DFT results

HfTiSnS6 (space group #148), uniaxial strain ε = +1.5% along [11-20] by r2SCAN+D3(BJ) → calculated smallest direct gap 0.962 eV
C5H6N2O4 (space group P-1), at 1.5 GPa by LDA → calculated smallest direct gap 3.060 eV
Ag2ZnCl4 (space group #39) by PBEsol → calculated smallest direct gap 1.596 eV
ordered Rb0.25K0.75I (space group #65) by DSH → calculated smallest direct gap 6.440 eV
PbGeSi4N8 (space group #82), +1.5% shear deformation between [100] and [001] by PBEsol → calculated smallest direct gap 2.010 eV
ordered Si0.5Ge0.5O2 (space group #82) by vdW-DF-cx → calculated smallest direct gap 4.936 eV
Pb5CdS3Te3 (space group #156) by vdW-DF → calculated smallest direct gap 0.739 eV
ordered Si0.5Sn0.5 (space group #156) by GLLB-SC → calculated smallest direct gap 0.778 eV
RbScI4O12 (space group #5) by M06-HF → calculated smallest direct gap 11.32 eV
In6GaAs7 (space group #146) by mBJ → calculated smallest direct gap 0.650 eV
AgAlHfSe4 (space group #82) by HSE03 → calculated smallest direct gap 2.814 eV
BaTaNO2 (space group #123) by LDA (remark: doubtful: the gap is so narrow that the bands may be crossed or inverted) → calculated smallest direct gap 0.112 eV
CS2 (space group Pnma) by mBEEF → calculated smallest direct gap 3.749 eV
ordered In0.4Ga0.6P (space group #44) by DD-RSH-CAM → calculated smallest direct gap 1.944 eV [expt.: In0.4Ga0.6P (alloy, F-43m): optical gap = 1.85 eV (continuous film 3-3.5 nm thick on GaP(111), made by In ion implantation and annealing, optical absorption edge extrapolation)]
chalcopyrite CuBSe2 (space group #122) by SOGGA11-X → calculated smallest direct gap 4.343 eV, median energy of the optical transitions 8.287 eV
MnAlB (space group #12), +3.6% (001) biaxial strain by HSE06 → calculated smallest direct gap 0.826 eV, energy relative to the unstrained cell 29.81 meV/atom, mean in-plane stress, positive in tension 12.37 GPa